First-principles data

formula, space group, system, method, remark, result
beta-Ga2O3, C2/m, "C on O's site next to Zr on Ga's site, in its lowest form at each charge", r²SCAN, not checked against measurements, "minimum principal component of the elastic dipole tensor, charge state -1, Fermi level at the valence band maximum (positive for expansion) 17.6 eV; middle eigenvalue of the elastic dipole tensor, charge state -1, EF at the valence band maximum (positive for lattice expansion) 20.2 eV; highest principal component of the elastic dipole tensor, P_max (charge state -1, Fermi level at the valence band maximum, positive for expansion of the host) 22.3 eV"
post-reaction adduct of the vapor-phase protonolysis ReF6 + CH3CH(CH3)OH → Re(CH3CH(CH3)O)F5 + HF, -, multiplicity: doublet, ωB97X-D3(BJ), -, "entropy minus the summed entropies of the isolated reactants, all at 1 bar and 298 K -149.6 J/(mol K); q_Hirshfeld (first reactant fragment) -0.34 e; fragment spin population of reactant 1 1.03"
anatase TiO2, I41/amd, "Ni on Ti's site, net spin 2 μB at charge +2 and 1 μB at charge +1", HSE, the same atoms are lower as another defect; such energies were too low in their lab check, "vertical transition energy for radiative electron capture, initial charge state +2 1.88 eV"
MoSi2, "I4/mmm, no. 139", "vacancy-assisted Rh migration, starting from Rh_Si + V_Si, lowest-energy pair with Rh moved to the Mo site", RPBE on r²SCAN geometries, not checked against measurements; may not be converged with the cell's size; the host rearranges differently round the pair and the lone vacancy, binding energy of the solute–vacancy pair (positive values mean binding) 0.81 eV
In_Hf defect near the interface between amorphous HfO2 and the amorphous In2O3 beneath it, -, "2.2 Å from interface 1 in a-HfO2, coordinated by 6 O", r²SCAN, one site in one model; shallow levels aren't counted, lowest-formation-energy charge state with the Fermi level at the valence band edge of amorphous In2O3 1 e; equilibrium charge state at EF = EC in a-In2O3 -1 e
Ru(0001) with 1.0 I/nm² on the terrace, -, "etch step *RuI + *I → RuI2(g) (the Ru is an adatom, and takes I from the terrace), 1.01 nm^2 surface supercell", RPBE//r²SCAN+rVV10, not checked against measurements; its electronic state is in doubt, reverse barrier from the adsorbed products 0.10 eV
amorphous InGaZnO4 surface model (OH coverage = 6.9 nm⁻²), -, "band of the Zn-O stretch of OH bonded to two Zn (one mode per cell) at the reacting site after the step O-AlCl2* + H2O → O-AlCl(OH)* + HCl (earlier: AlCl3 monomer binds at O-H and loses Cl as HCl), supercell cross-section 1.2 nm²", GGA-PBEsol, "not checked against measurements; one small patch, and a learned potential made the glass; the product may have lower forms; less sure, as it couples to atoms that were held; rough, from few k-points", "infrared band strength per cell, summed over the two in-plane axes 20 km/mol"
amorphous In-Ga-Zn-O (In:Ga:Zn = 2:1:3), -, "Zn atom (bonded to 4 O; to 5 O without the defect; 3.41 Å from the defect) at an O vacancy (charge +2; the missing O was bonded to 2 Ga and 1 Zn; nearest metals Ga at 1.4 Å, Zn at 2.2 Å, Ga at 2.5 Å, Zn at 2.7 Å and Zn at 2.8 Å)", r²SCAN, "not checked against measurements; a learned potential made the glass; includes a lasting rearrangement of the glass; without the cell's charged background, about 0.2 eV higher per unit of positive charge; with the core hole its sign may differ", "initial-state contribution to the Zn 1s binding energy shift from the average over Zn atoms in the defect-free film 0.24 eV; Zn 1s binding energy shift in the initial-state approximation, relative to the same atom without the defect 0.32 eV"
polar orthorhombic HfO2, "Pca2_1, no. 29", "Al-F pair (Al_Hf–F_O), charge +1, spin 1/2, on the O site with 3 Hf at a mean 2.10 Å, about C1 symmetry, nucleus: Hf with 7 O at 2.01 to 2.55 Å, 2.55 Å from the atom with the most spin", PBEsol on HSE06 geometries, "a lower, rearranged state exists; the electron may be partly the host's own; the isotropic part lacks core polarization", ¹⁷⁷Hf isotropic hyperfine parameter a_iso -4.47 MHz; ¹⁷⁷Hf dipolar HFC A_dip (A∥ = A_iso + 2A_dip) 0.83 MHz
NbB2, P6/mmm, "Pd migration by the vacancy mechanism, on Nb's site, paired with a vacancy of Nb", r²SCAN, not checked against measurements; the ideal crystal is unstable in this method, binding energy of the solute–vacancy pair (positive values mean binding) 0.15 eV
"elementary step SiCl3OC(CH3)(CHC(CH3)(O))(ads) → SiCl2OC(CH3)(CHC(CH3)(O))(ads) + Cl(ads) on NiSi(010) with Ni/Si termination, indexed with axes b < a < c", -, -, r²SCAN+rVV10//rev-vdW-DF2, "not checked against measurements; a lower, chelated state may have been missed", "energy change of the surface reaction, each species adsorbed on its own -1.10 eV"
interstitial chlorine in amorphous indium gallium oxide (In:Ga = 1:2), -, "site mean, EF set to the CBM, μ = ½E(Cl2)", r²SCAN, a learned potential made the glass; not checked against measurements, E^f (q = -1) -0.70 eV
Pca2₁ Hf0.5Zr0.5O2 with 12.5% Gd on cation sites and 6.25% F on anion sites, -, "fully relaxed, one Hf14Zr14Gd4O60F4 SQS, lowest unconstrained polarization switching pathway found for 32 f.u.", HSE06 on r²SCAN+rVV10 geometries, not checked against measurements; may be too low, polarization switching barrier 41.1 meV per formula unit
BN, F-43m, "C on B's site next to Mg on B's site, charge +1, spin 1/2, about Cs symmetry, nucleus: N with 3 B at 1.52 to 1.53 Å and 1 Mg at 1.85 Å, with the most spin", HSE, -, ¹⁴N principal hyperfine coupling constant (smallest in magnitude) -1.16 MHz; nitrogen-14 hyperfine interaction tensor eigenvalue with the middle absolute value -1.19 MHz; A(¹⁴N) principal value (largest in magnitude) 73.8 MHz; core contribution to A_iso(¹⁴N) -24.9 MHz
second activated complex formed as water breaks the Si–Ge bond of SiH2(OH)-GeH3 (a cluster mimicking SiGe) with the help of H3PO4 in an aqueous medium, -, "3 further explicit waters, etchant at 1 mol/L, direct path with no adduct; at this point: H transfer", B3LYP-D4/C-PCM, -, r(Si–Ge_leaving) 4.486 Å; imaginary frequency (absolute value) 690 cm⁻¹
4H-SiC, "P6_3mc, no. 186", "Mg-Mg pair (Mg_Si–Mg_Si), hk configuration on the Si sublattice, M = 2 μB (q = 0) and 3 μB (q = -1), metastable geometry in the -1 charge state", HISS, "the spin is unsure; may be a broken-symmetry spin state; such barriers missed their lab check, and real ones can be far lower", "Marcus hole-capture barrier, q = -1 0.19 eV"
V2N, "P-31m, no. 162", Au interstitial (Au_i), PBEsol on r²SCAN geometries, not checked against measurements, "dissolution energy of Au, referenced to bulk Au 6.24 eV"
clean MgO(100) surface, -, "ordered monolayer of the phosphonic acid C6H7O3P (R-PO(OH)2 → RPO3H* + H*, R = phenyl, H* on a surface anion), packing density 4.55 molecules/nm², 2 per supercell", rev-vdW-DF2, "not checked against measurements; protons moved, so the layer isn't quite the equation's product; the molecules pull a cation off the surface, and may etch it", reaction energy per molecule relative to the uncoated surface and gas-phase molecules (negative = favorable) -2.87 eV; reaction energy per unit area relative to the uncoated surface and gas-phase molecules (negative = favorable) -13.1 eV/nm²
a bilayer of boron phosphide on WSSe (S-W-Se from the bottom) sliding from AbA Bc to AbA Ca stacking, -, "sites lettered from the bottom, anions in capitals, strained to a common lattice", HSE06-D3(BJ) on r²SCAN+rVV10 geometries, "not checked against measurements; only one of the two stackings is stable, so it can't switch", change in the potential step ΔV = V(vacuum above) − V(vacuum below) -2.0 mV; out-of-plane 2D switchable polarisation (magnitude of ΔPz/2) 0.009 pC/m
bare Co(0001), -, "F atom (in F5W; bonded to W, and to Co of the surface; F-W 2.01 Å, F-surface Co 2.09 Å; one of 2 alike) of the adsorbed product of the step WF6 → WF5* + F*, coverage 1.19 per nm²", PBEsol ΔSCF on r²SCAN+rVV10 geometries, not checked against measurements; the product may have lower forms, F 1s binding energy shift relative to F bonded to W in gas-phase WF6 (work function of the adsorbate-free surface added) -4.29 eV
reaction in water with H2O2 and Si(OH)3(NHSi(OH)3) as reactants and Si(OH)3(NH2) and Si(OH)3(OOH) as products, -, "pure water as a continuum only, non-dissociated solutes at 1 mol/L", LC-ωPBE-D3(BJ)/SMD//B3LYP-D4, checked against only a few measurements, ΔrG(25 °C) -11.6 kJ/mol
gaseous Ni(OH)(acac), -, name: (acetylacetonato)(hydroxo)nickel, G0W0@ωB97X-D3(BJ)//ωB97X-D3(BJ), not checked against measurements, "vertical ionization energy from occupied level 7 (counted from the HOMO, degenerate levels as one) 10.6 eV; vertical ionization energy from occupied level 8 (counted from the HOMO, degenerate levels as one) 10.9 eV; vertical ionization energy from occupied level 9 (counted from the HOMO, degenerate levels as one) 11.2 eV; vertical ionization energy from occupied level 10 (counted from the HOMO, degenerate levels as one) 11.3 eV; vertical ionization energy from occupied level 11 (counted from the HOMO, degenerate levels as one) 11.8 eV; vertical ionization energy from occupied level 12 (counted from the HOMO, degenerate levels as one) 12.0 eV"
C, Fd-3m, "Be on C's site next to N on C's site, in its lowest form at each charge", HSE, -, "ΔEf (q = +1, EF = E_VBM) at a hydrostatic volume change ΔV/V0 = -1.5% 154 meV; ΔEf (q = +1, EF = E_VBM) at a hydrostatic volume change ΔV/V0 = +1.5% -155 meV; ΔE_form (-1% strain, uniaxial stress ∥ [110], q = +1, EF at VBM, most stable orientation) 106 meV; ΔE_form (+1% strain, uniaxial stress ∥ [110], q = +1, EF at VBM, most stable orientation) -57 meV"
hydroxylated m-ZrO2(-111) slab with 4.5 bridge-bonded OH per nm² of surface, -, "surface O atom (bonded to Zr, and to Si of the adsorbate; 0.4 Å above the adsorbate-free surface's top heavy atom) beside the adsorbed product of the step O-H* + SiH2Cl2 → O-SiH2Cl* + HCl, coverage = 0.75/nm2", r²SCAN ΔSCF on r²SCAN+rVV10 geometries, "its lab check passed, but had no case like this; the product may have lower forms", BE(O 1s) relative to E_vac of the surface prior to adsorption (single-line experimental calibration) 534.81 eV; oxygen 1s core-electron binding energy shift (ΔCEBE) from the same level in the substrate 0.15 eV; O 1s initial-state shift vs. the substrate line -0.46 eV; O 1s core-level shift from the substrate line (final-state part only) 0.61 eV